wurtzite GaN [P63mc], interstitial H next to interstitial N, charge +1, spin 1/2, about C1 symmetry, nucleus: Ga with 4 N at 1.95 to 1.97 Å, 2.91 Å from the atom with the most spin
functional: HSE06
⁶⁹Ga quadrupolar coupling constant C_Q: -4.03 MHz
asymmetry parameter of the electric-field-gradient (EFG) tensor: 0.44
N↑ − N↓ in the atom's Voronoi cell: 0.002 electrons
s-orbital spin population in the atom's PAW sphere: -0.001 electrons
net p-electron spin within the atom's projector augmented-wave sphere: -0.001 electrons
atomic d spin population ρ_d (PAW sphere): 0.001 electrons